{"formula": "the gas-phase ion-pair formation e⁻ + AsF3 → AsF2⁺ + F⁻ + e⁻", "xc": "PBE0-D3(BJ)//ωB97X-D3(BJ)", "remark": "not checked against measurements", "thermochemical threshold energy at 0 K [eV]": 10.76}